Calculated properties

r²SCAN run on ScMgSe2I (No. 119), P = 1.5 GPa finished: computed E_g = 2.23 eV
MACE-MPA-0 (machine-learned potential) run on AlGa3InNAs4 (No. 8) finished: frequency of the lowest Γ-point optical mode (negative values denote imaginary frequencies) = 52.12 1/cm